DFT results

Compound; Space group; Case; Method; Separation between the phosphorus atom and each of its 6 nearest magnesium atoms [Å]; k_stretch(P–Mg) for the 6 nearest Mg atoms [eV/Å²]
MgO; Fm-3m; substitutional P on the O site, zero net charge, N↑ − N↓ = 1; DFT-r2SCAN; 2.30; 9.0